Computed values

a free-standing (111) film of 8 cation layers cut from non-polar orthorhombic (Pbcn) ZrO2, indexed on a 5.0 × 5.6 × 5.2 Å cell, bare | one-shot HSE06 on r2SCAN+rVV10 orbitals and geometries (remark: not checked against measurements; the Pbcn crystal isn't quite a minimum; it may have no barrier to the lower form; only metastable; the k-mesh can miss a band edge) | EA (bulk band edge, mean of both faces) 1.94 eV
isolated slab with 6 metal-atom layers built from bulk P42/nmc Hf0.5Zr0.5O2 in the (001) orientation, Miller indices referred to a 3.6 × 3.6 × 5.2 Å cell, alternating Hf and Zr planes, 2×1 supercell, clean surfaces | r2SCAN+rVV10 (remark: not checked against measurements; it may have no barrier to the lower form; only metastable; the k-mesh can miss a band edge) | EA (bulk band edge, mean of both faces) 3.41 eV
vacuum-separated HfO2 (001) slab containing 6 cation planes and constructed from the non-centrosymmetric orthorhombic structure (space group Pca2_1), polar axis [001], adsorbed species: NH2⁻ (positive face) and H⁺ (negative face), 1 each per 26 Å² | r2SCAN+rVV10 (remark: not checked against measurements; sensitive to the arrangement of H; the k-mesh can miss a band edge) | E_vac − E_CBM(bulk) at the positive polar face 0.57 eV | EA (bulk band edge, negative polar face) 1.86 eV